Calculated properties

Task: estimate the r2SCAN+DMFT at 600 K with a fixed double counting, paramagnetic, with an assumed rate for phonons result for ScMnCo4Al2 (P4/mmm) (double counting: fixed, bands: r2scan, kelvin: 600).
Answer: resistivity at 600 K by DMFT 229 μΩ cm